- GaN (P63mc) with Se on 2.78% of the N sites (1.2×10²¹ cm⁻³), periodic array of neutral dopants, at the undoped r2SCAN lattice, site symmetry 3m: r²SCAN (remark: not checked against measurements) average Se nearest-neighbor distance 2.309 Å, shortest Se nearest-neighbor distance 2.302 Å, d_max(Se–NN) 2.330 Å, Se off-centering distance 0.05 Å, average first-nearest-neighbor (1NN) distance at the host site prior to substitution 1.948 Å